* Ru4Co3Au2 (Fmm2): LDA (remark: not the ground state; doubtful: it includes the strain energy of another functional's geometry) excess enthalpy over a mechanical mixture of I4/mmm Ru₄Au₅ and I4/mmm Ru₄Co₅ 61.68 meV atom⁻¹